With r2SCAN, we obtain for Sn2GeSi5 (space group P1, triclinic) a formation energy of 0.1 eV atom⁻¹.